DFT results

MgZr8 (Cmcm) / r²SCAN / ΔEf 0.04 eV per atom
PbZn7In16O32 (P-43m) / Slack's formula on r2SCAN's elastic constants / phonon thermal conductivity at T = 300 K (Slack model) 1.5 W/(m K)
perovskite Sc3AlN (210) / r²SCAN / surface formation energy 1.94 J/m2
RbYTe2 (10-10) (P6_3/mmc) / the study of adsorption in HSE06+D4 (starting from r2SCAN+rVV10's structures) / CO adsorption energy (HSE06+D4) -0.62 eV
Ti2Zn2Al (Cmmm) / r²SCAN / ΔEf -0.33 eV per atom
Ag2BeSiTe4 (I-4) / HSE / calculated minimum direct band gap 1.83 eV / calculated band gap including spin-orbit coupling 1.50 eV
Cu3Mn3Te8 (R-3m) / r²SCAN / largest atomic magnetic moment 3.84 Bohr magnetons / saturation magnetic polarisation Js 0.34 T / modulus of the electron spin polarization P(EF) 21 % / energy change from FM to the most stable non-FM ordering 36 meV per magnetic atom
YB2C2 (102) (P4/mbm) / r2SCAN+rVV10 / surface formation energy 2.13 J/m2